{"compound": "Tl₂VBr₂Cl₄", "space_group": "Immm", "method": "HSE06 hybrid DFT", "calculated smallest direct gap [eV]": 1.89, "calculated band gap with SOC [eV]": 1.61}
{"compound": "C₁₂H₆F₂N₂O₄Zn", "space_group": "Fdd2", "method": "HSE06 hybrid DFT", "calculated smallest direct gap [eV]": 4.61, "calculated band gap with SOC [eV]": 4.61}
{"compound": "RbBi3S5", "space_group": "Pnma", "method": "r2SCAN+rVV10", "calculated smallest direct gap [eV]": 1.70, "calculated band gap with SOC [eV]": 1.33}
{"compound": "K₃Al₄(PO₄)₂F₉", "space_group": "P2₁/m", "method": "HSE06 hybrid DFT", "calculated smallest direct gap [eV]": 7.55, "calculated band gap with SOC [eV]": 7.55}
{"compound": "rubidium samarium vanadium oxide Rb₃SmV₂O₈", "space_group": "P3̄m1", "method": "HSE06 hybrid DFT", "remark": "4f levels left out", "calculated smallest direct gap [eV]": 5.08}
{"compound": "NH4BF4", "space_group": "Pnma", "method": "HSE06 hybrid DFT", "calculated smallest direct gap [eV]": 10.31, "calculated band gap with SOC [eV]": 10.30}
{"compound": "AgGeF₆", "space_group": "C2/m", "method": "HSE06 hybrid DFT", "calculated smallest direct gap [eV]": 2.55}
{"compound": "Sr2HoNbO6", "space_group": "P21/c", "method": "HSE06 hybrid DFT", "remark": "4f levels left out", "calculated smallest direct gap [eV]": 4.93}
{"compound": "lithium aluminum fluoride LiAlF₄", "space_group": "C2/c", "method": "r2SCAN meta-GGA", "calculated smallest direct gap [eV]": 8.52}
{"compound": "barium titanium phosphide Ba₄TiP₄", "space_group": "P4̄3n", "method": "HSE06 hybrid DFT", "calculated smallest direct gap [eV]": 1.68, "calculated band gap with SOC [eV]": 1.66}
{"compound": "cesium silver chromium chloride Cs₂AgCrCl₆", "space_group": "P3̄m1", "method": "r2SCAN+U+rVV10", "calculated smallest direct gap [eV]": 1.89}
{"compound": "silver zinc chloride AgZnCl₃", "space_group": "C2/c", "method": "r2SCAN+rVV10", "calculated smallest direct gap [eV]": 2.72}
{"compound": "lithium thallium oxide LiTlO₂", "space_group": "I4₁/amd", "method": "HSE06 hybrid DFT", "calculated smallest direct gap [eV]": 2.52, "calculated band gap with SOC [eV]": 1.22, "calculated smallest same-k valence-to-conduction gap with SOC [eV]": 2.51}
{"compound": "manganese indium tin chloride MnIn₂SnCl₆", "space_group": "R3̄", "method": "HSE06 hybrid DFT", "calculated smallest direct gap [eV]": 3.37, "calculated band gap with SOC [eV]": 3.21}
{"compound": "C₁₅H₁₀F₆S₂", "space_group": "P1̄", "method": "r2SCAN+rVV10", "calculated smallest direct gap [eV]": 2.93}
{"compound": "potassium thallium protactinium telluride K₂TlPaTe₄", "space_group": "P2/m", "method": "r2SCAN+rVV10", "calculated smallest direct gap [eV]": 0.72, "calculated band gap with SOC [eV]": 0.30}
{"compound": "RhSiTe", "space_group": "P21/c", "method": "HSE06 hybrid DFT", "calculated smallest direct gap [eV]": 1.21, "calculated band gap with SOC [eV]": 0.95, "calculated smallest same-k valence-to-conduction gap with SOC [eV]": 1.19}
{"compound": "thallium magnesium vanadium fluoride Tl₂MgVF₆", "space_group": "Fm3̄m", "method": "HSE06 hybrid DFT", "calculated smallest direct gap [eV]": 2.77, "calculated band gap with SOC [eV]": 2.55}
{"compound": "potassium uranium sulfide K₄U₃S₁₀", "space_group": "I4mm", "method": "HSE06 hybrid DFT", "calculated smallest direct gap [eV]": 0.19}
{"compound": "lanthanum zirconium fluoride LaZr₃F₁₅", "space_group": "R3m", "method": "r2SCAN meta-GGA", "calculated smallest direct gap [eV]": 6.74}
{"compound": "Sr₂ErRuO₆ double perovskite", "method": "HSE06 hybrid DFT", "remark": "4f levels left out", "calculated smallest direct gap [eV]": 2.52}
{"compound": "Li₃Ni₃O₃F₅", "space_group": "Cm", "method": "HSE06 hybrid DFT", "calculated smallest direct gap [eV]": 2.26}
{"compound": "SrIn₂As₂O₇", "space_group": "R32", "method": "HSE06 hybrid DFT", "calculated smallest direct gap [eV]": 4.29, "calculated band gap with SOC [eV]": 4.29}
{"compound": "C6H5ClN6", "space_group": "Pc", "method": "HSE06 hybrid DFT", "calculated smallest direct gap [eV]": 4.38, "calculated band gap with SOC [eV]": 4.10}
{"compound": "lithium silver sulfide Li₃AgS₂", "space_group": "Ibam", "method": "r2SCAN meta-GGA", "calculated smallest direct gap [eV]": 2.67}
{"compound": "Na2NdBiTe4", "space_group": "P2/m", "method": "HSE06 hybrid DFT", "remark": "4f levels left out", "calculated smallest direct gap [eV]": 2.06, "calculated band gap with SOC [eV]": 1.27, "calculated smallest same-k valence-to-conduction gap with SOC [eV]": 1.45}
{"compound": "NiCo₂Ti₃(PO₄)₆", "space_group": "R3", "method": "HSE06 hybrid DFT", "calculated smallest direct gap [eV]": 3.64}
{"compound": "zinc gallium aluminum selenide Zn₃GaAlSe₆", "space_group": "R3", "method": "HSE06 hybrid DFT", "calculated smallest direct gap [eV]": 2.58, "calculated band gap with SOC [eV]": 2.51}
{"compound": "MgAu2HF11", "space_group": "P21/c", "method": "HSE06 hybrid DFT", "calculated smallest direct gap [eV]": 4.09, "calculated band gap with SOC [eV]": 3.92, "calculated smallest same-k valence-to-conduction gap with SOC [eV]": 3.92}
{"compound": "CsMgPO4·6H2O", "space_group": "P63mc", "method": "HSE06 hybrid DFT", "calculated smallest direct gap [eV]": 6.81, "calculated band gap with SOC [eV]": 6.81}
{"compound": "barium beryllium hydride Ba₂BeH₆", "space_group": "P3̄m1", "method": "HSE06 hybrid DFT", "calculated smallest direct gap [eV]": 3.51, "calculated band gap with SOC [eV]": 3.01}
{"compound": "bismuth gold sulfide BiAu₅S₄", "space_group": "P1̄", "method": "HSE06 hybrid DFT", "calculated smallest direct gap [eV]": 0.91, "calculated band gap with SOC [eV]": 0.16, "calculated smallest same-k valence-to-conduction gap with SOC [eV]": 0.35}